- Sr2MgUO6 (P21/c): r2SCAN κ_L,max/κ_L,min (r2SCAN, 300 K) 1.1, r2SCAN phonon thermal conductivity κ_ph in the direction of poorest heat conduction at 300 K 3.20 W/(m·K), r2SCAN average phonon linewidth-to-frequency ratio at 300 K 3.1 %, phonon thermal conductivity κ_ph in the direction where it is highest, from the Boltzmann equation with r2SCAN at 300 K 3.65 W/(m·K), phonon mean free path at 50% cumulative lattice thermal conductivity at 300 K (BTE, r2SCAN) 24.6 nm, directionally averaged lattice thermal conductivity κ_l at 300 K for a monoisotopic composition (Peierls–Boltzmann equation, r2SCAN) 3.40 W/(m·K)
- K2NaCl3 (P-3m1): the Bethe-Salpeter equation (on r²SCAN's bands, from G0W0's gap) theoretical first bright exciton energy (based on the G0W0 gap) 7.43 eV
- antiperovskite Sc3InN (Pm-3m): PBEsol ρ(300 K) 19.5 μΩ·cm
- Th2NPo (R-3m): the learned potential PET-MAD, at its own relaxed structure and not DFT's V_0 (MLIP-relaxed structure) 24.58 Å3/atom, MLIP formation energy (MLIP-relaxed structures) -1.233 eV/atom